The etch step (*O)3SiF + CF3(g) → (*O)2SiF• + *OCF3 (CF3• breaking the Si-O back bond, from the O side) on SiO2(101) (α-cristobalite) with 4.9 F nm⁻² (1.63 nm² cell) was studied in HSE06-D3(BJ)//r2SCAN+rVV10 (remark: this method missed its lab check on barriers; semilocal DFT tends to lower or remove radicals' barriers), where its activation barrier (from the adsorbed state) equals 3.53 eV, its transition-state energy (relative to the separated reactants) equals 3.38 eV and its overall barrier (largest rise from any state to a later one) equals 3.53 eV.

The reaction SbCl3(g) → SbCl2* + Cl* (dissociative adsorption) at the two atoms of one dimer (bare Si and bare Si) on Si(001)-(2×1):Cl surface, apart from the reacting sites (2.36 nm² cell) was studied in r2SCAN+rVV10 (remark: this method missed its lab check on barriers; no saddle was found; the barrier from the intact adsorbed state is unknown), where its activation barrier (from the start of the path) equals 0.00 eV.

The etch step (*Ge)2SiF2 + H(g) → (*Ge)SiHF2 + *Ge• (H• breaking the Si-Ge back bond, from the Si side; once the site has reacted with 1 F2) on (100)-(2×1) Si0.5Ge0.5 with one F on each dimer atom (at a site where one Si atom starts bonded to F at 1.58, F at 1.59, Ge at 2.37, Ge at 2.37 Å, 1.22 nm² cell) was studied in r2SCAN+rVV10 (remark: this method missed its lab check on barriers; no saddle was found; one random arrangement of the alloy; semilocal DFT tends to lower or remove radicals' barriers), where its activation barrier (from the start of the path) equals 0.00 eV.

The reaction Mo(C6H6)2 → Mo(C6H6)* + C6H6 at a full inhibitor layer of bis(dimethylamino)dimethylsilane (bound by SiMe2(NMe2)2 + H* → SiC4H12N* + C2H7N; 1.8 per nm²) on amorphous Al2O3 film surface with an areal OH density of 7.2/nm² (1.11 nm² cell) was studied in rev-vdW-DF2//r2SCAN+rVV10 (remark: not checked against measurements; from a constrained structure, not a true saddle; one patch of a glass that a learned potential made; the slab has a lower form), where its activation barrier (from the adsorbed state) equals 1.72 eV.

Within HSE06-D3(BJ)//r2SCAN+rVV10, the reaction C3H9OSi* + H* → C3H10OSi at a full inhibitor layer of methoxytrimethylsilane (bound by SiMe3(OMe) + H* → SiC3H9* + CH4O; 2.5 per nm²) on amorphous HfO2 with 6.7 OH per nm² (1.19 nm² cell) (remark: r2SCAN+rVV10 missed its lab check on layers' densities and losses; one patch of a glass that a learned potential made) is found to have an activation barrier of 0.79 eV, a reaction energy (to the adsorbed products) of 0.78 eV, a reaction energy (to the separated products) of 2.31 eV and a desorption energy of the gaseous product of 1.53 eV.